We ran rev-vdW-DF2 on orthorhombic ordered W0.25Mo0.75Te2 (Pmm2) (remark: doubtful) and found that its electron band mass is 0.49 m0. We ran DFT-PBE on a sheet of LiBiCl4 and found that its electron band mass is 0.51 m0. When tetragonal InAlPSb (P-4m2) is calculated with PBEsol+D3(BJ) (remark: doubtful: the gap is so narrow that the bands may be inverted), the electron band mass is 0.06 m0. We ran DFT-PBEsol on monoclinic TaNbO5 (P21/m) and found that its electron band mass is 0.56 m0. When monoclinic SnGeSi2O8 (Pm) (pressurized to 5 GPa) is calculated with revPBE+D3(BJ), the electron band mass is 0.33 m0. We ran rVV10 on monoclinic ZrPtS4 (C2/m) (uniaxially strained by +1.6% along [001], zero transverse strain) and found that its electron band mass is 0.39 m0. We ran GLLB-SC on vacancy-ordered double perovskite cesium hexachlorotellurate(IV) (uniaxially strained by -1.5% along [110], zero transverse strain) (remark: doubtful) and found that its electron band mass is 0.73 m0. When an atomically thin sheet of ordered WSe1.5S0.5 (both in-plane lattice constants changed by +1.2%) is calculated with DFT-PBE, the electron band mass is 0.32 m0. We ran DFT-PBE on rhombohedral YLuO3 (R-3c) and found that its electron band mass is 0.47 m0. When cristobalite-type boron orthophosphate is calculated with DFT-PBE, the electron band mass is 0.58 m0. When rhombohedral SrAl2HfO6 (R32) is calculated with rev-vdW-DF2+U, the electron band mass is 0.67 m0. When tetragonal anhydrous beryllium sulfate (I-4) is calculated with TPSS, the electron band mass is 0.62 m0.